Cs3 F7 La1 (Cm, no. 8); r2SCAN shifted to the HSE06 gap; real part of the complex refractive index at 589 nm: 1.39
GdV2O4 (C2); r2SCAN+U shifted to the HSE06 gap; real part of the complex refractive index at 589 nm: 1.29